Within rev-vdW-DF2, an ordered monolayer of the alkyne C14H26 (R-C≡CH → RCC* + ½ H2, R = dodecyl) on clean copper (100) surface (3.94 molecules per nm², 1 per cell) is found to have a gauche defect count of the molecular tails of 0 per cell, a ⟨N_bonds⟩ (molecule–surface) of 6 per molecule and a mean molecule–substrate carbon–copper bond distance of 2.13 Å.

Within rev-vdW-DF2, an ordered monolayer of the alcohol C4H10O (R-OH → RO* + ½ H2, R = butyl) on bare W(110) (4.04 molecules per nm², 2 per cell) is found to have a gauche defect count of the molecular tails of 0 per cell, a ⟨N_bonds⟩ (molecule–surface) of 3 per molecule and a mean molecule–substrate oxygen–tungsten bond distance of 2.21 Å.

An ordered monolayer of the carboxylic acid C12H24O3 (R-COOH → RCOO* + ½ H2, R = 11-hydroxyundecyl) on clean ruthenium (0001) surface (3.97 molecules per nm², 1 per cell) was studied in rev-vdW-DF2, where its gauche defect count of the molecular tails equals 0 per cell, its ⟨N_bonds⟩ (molecule–surface) equals 2 per molecule and its mean molecule–substrate oxygen–ruthenium bond distance equals 2.10 Å.

An ordered monolayer of the thiol C4H10S (R-SH → RS* + ½ H2, R = butyl) on clean molybdenum (110) surface (4.77 molecules per nm², 1 per cell) was studied in rev-vdW-DF2, where its gauche defect count of the molecular tails equals 0 per cell, its ⟨N_bonds⟩ (molecule–surface) equals 4 per molecule and its mean molecule–substrate sulfur–molybdenum bond distance equals 2.58 Å.

Within rev-vdW-DF2, an ordered monolayer of the amine C18H39N (R-NH2 → RNH2*, R = octadecyl) on bare α-Al2O3(0001) (3.41 molecules per nm², 2 per cell) is found to have a gauche defect count of the molecular tails of 0 per cell, a ⟨N_bonds⟩ (molecule–surface) of 1 per molecule and a mean molecule–substrate nitrogen–aluminum bond distance of 2.02 Å.

An ordered monolayer of the thiol C12H26S (R-SH → RS* + H*, R = dodecyl, H* on a surface anion) on bare (001) surface of the monoclinic polymorph of WO3 (3.69 molecules per nm², 2 per cell) was studied in rev-vdW-DF2 (remark: protons moved, so the layer isn't quite the equation's product), where its gauche defect count of the molecular tails equals 0 per cell, its ⟨N_bonds⟩ (molecule–surface) equals 1 per molecule and its mean molecule–substrate sulfur–tungsten bond distance equals 2.88 Å.

Within rev-vdW-DF2, an ordered monolayer of the carboxylic acid C12H24O2 (R-COOH → RCOO* + H*, R = undecyl, H* on a surface anion) on bare monoclinic HfO2(001) (3.79 molecules per nm², 1 per cell) (remark: includes a rearrangement of the surface) is found to have a gauche defect count of the molecular tails of 0 per cell, a ⟨N_bonds⟩ (molecule–surface) of 3 per molecule and a mean molecule–substrate oxygen–hafnium bond distance of 2.34 Å.

Within rev-vdW-DF2, an ordered monolayer of the phosphonic acid C12H27O3P (R-PO(OH)2 → RPO3H* + ½ H2, R = dodecyl) on clean cobalt (0001) surface (3.81 molecules per nm², 1 per cell) is found to have a gauche defect count of the molecular tails of 0 per cell, a ⟨N_bonds⟩ (molecule–surface) of 3 per molecule and a mean molecule–substrate oxygen–cobalt bond distance of 2.13 Å.